First-principles data

crystal & system & theory & remark & isotropic hyperfine coupling constant of ¹⁷⁷Hf [MHz] & dipolar ¹⁷⁷Hf hyperfine coupling constant T (A∥ = a$_{iso}$ + 2T) [MHz] \\
\hline
monoclinic HfO$_{2}$ & rhodium atom occupying a hafnium lattice site (Rh$_\text{Hf}$), charge +2, spin 3/2, about C1 symmetry, nucleus: Hf with 7 O at 2.02 to 2.27 Å, 3.88 Å from the atom with the most spin & DD-PBE0 on HSE06 geometries & hardly checked against measurements for such a metal; a lower, rearranged state exists; the isotropic part lacks core polarization & -5.57 & -0.19 \\